Calculated properties

a-In–Ga–Zn–O with cation ratio In:Ga:Zn = 1:3:6, O atom (bonded to 2 Ga and 1 Zn; 3.10 Å from the defect) at an O vacancy holding one H (charge -1; as H on metal; the missing O was bonded to 1 Ga and 3 Zn; nearest metals Zn at 1.5 Å, Ga at 1.7 Å, Zn at 2.0 Å, Zn at 2.3 Å and Ga at 3.4 Å) / DFT-r2SCAN (remark: not checked against measurements; a learned potential made the glass; metals trap two of the electrons, and in HSE06 such forms are almost never as stable as charge +1; without the cell's charged background, about 0.2 eV higher per unit of positive charge; with the core hole its sign may differ) / O 1s binding energy shift without final-state effects, relative to the O average in the defect-free film: -0.28 eV / initial-state chemical shift of the O 1s XPS binding energy from the same atom's defect-free value: -0.12 eV
a-In–Ga–Zn–O with cation ratio In:Ga:Zn = 1:2:1, O atom (bonded to 2 Ga and 1 Zn; 3.73 Å from the defect) at interstitial H (charge -1; as a hydroxyl; nearest metals Ga at 2.4 Å, Ga at 2.4 Å, In at 2.8 Å, Ga at 2.9 Å and Ga at 3.0 Å) / DFT-r2SCAN (remark: not checked against measurements; a learned potential made the glass; it may ionize in a larger cell; metals trap two of the electrons, and in HSE06 such forms are almost never as stable as charge +1; includes a lasting rearrangement of the glass; without the cell's charged background, about 0.2 eV higher per unit of positive charge; with the core hole its sign may differ) / O 1s binding energy shift without final-state effects, relative to the O average in the defect-free film: 0.38 eV / initial-state chemical shift of the O 1s XPS binding energy from the same atom's defect-free value: 0.05 eV